| compound | system | functional | remark | net Bader charge of the reacting O atom at the TS [e] | net Bader charge of the reacting H atom at the TS [e] | net Bader charge of the reacting Mo atom at the TS [e] | net Bader charge of the reacting F atom at the TS [e] |
|---|---|---|---|---|---|---|---|
| methyl-functionalized amorphous SiO2 (model of SiOCH) with 2.8 Si-CH3/nm² and 1.4 OH/nm² | reaction O-H* + MoOF4 → O-MoOF3* + HF, 1.45 nm² surface unit cell | r2SCAN+rVV10 | one patch of a glass that a learned potential made; the slab may have a lower form | -1.43 | 0.68 | 3.01 | -0.72 |